single ruthenium adatom on W(110) whose surface layer is a quarter Pd; r2SCAN+rVV10 (remark: a lower site may have been missed; the added element's arrangement is assumed); energy change when the adatom swaps with a surface atom -0.756 eV